Crystal; System; Theory; Remark; Ionization potential change ΔI compared with the bare slab (bulk valence band top to vacuum level, both faces averaged) [eV]
vacuum-separated ZrO₂ (011) slab containing 8 cation planes and constructed from the non-centrosymmetric orthorhombic structure (space group Pca2_1); polarization along c, 2 OH⁻ adsorbed on the positive surface and 2 H⁺ on the negative surface per 38 Å² cell; one-shot HSE06 on r²SCAN+rVV10 orbitals and geometries; "not checked against measurements; the bare film is only metastable; it may have no barrier to the lower form; sensitive to the arrangement of H; only metastable"; -0.61
a free-standing (101) film of 8 cation layers cut from polar orthorhombic (Pca21) Hf0.5Zr0.5O2; polar axis c, Hf and Zr in alternate planes, with 1 H2O taken up on each face and 1 × (H⁺ taken off on the positive face and H⁺ added on the negative face) per 37 Å² cell; r²SCAN+rVV10; "not checked against measurements; the bare film is only metastable; sensitive to the arrangement of H"; -0.23
free-standing rutile (P42/mnm) TiO₂(100) slab with 6 cation layers; (2×2) surface cell of 54 Å², 5 HF adsorbed per side; one-shot HSE06 on r²SCAN+rVV10 orbitals and geometries; "not checked against measurements; some molecules are loosely bound and turn easily; sensitive to the arrangement of H"; -0.52
vacuum-separated HfO₂ (010) slab containing 6 cation planes and constructed from the non-centrosymmetric orthorhombic structure (space group Pca2_1); polar along c, each face carrying 3 H₂O per 26 Å² surface cell; HSE06 on r²SCAN+rVV10 geometries; "not checked against measurements; the bare film is only metastable; some molecules are loosely bound and turn easily; sensitive to the arrangement of H"; -1.36